DFT results

[r2SCAN] La2PtNi4Sb3 (C222): N(E) within ~0.4 eV of EF = 0.713 states/eV per atom
[vdW-DF2] GaIn2PAs2 (Pm, No. 6), point defect Sn_As (site 4 of 4), 1 in every 8 substituted (remark: doubtful: it includes the strain energy of another functional's geometry): substitutional energy = 1.2 eV
[AM05] PdMgSrBa (R3m, No. 160): N(E) within ~0.2 eV of EF = 0.576 states/eV per atom
[r2SCAN] LuLaO3 (P3m1, No. 156): mean atomic volume = 15 Å3/atom
[r2SCAN] NiPd4Fe4 (I4/mmm, No. 139), (110) surface plane, 11.4 Å slab: work function φ = 4.5 eV
[r2SCAN] In2PAs (Pmn2_1, No. 31), (110) surface plane, 8.2 Å slab: calculated minimum direct energy gap = 1.100 eV
[r²SCAN+SOC] Ti3MoC3N (R3m): N(E) within ~0.2 eV of EF = 0.364 states/eV per atom
[sX-LDA] In5SbP2S3 (Pmm2, No. 25): calculated band gap = 0.3 eV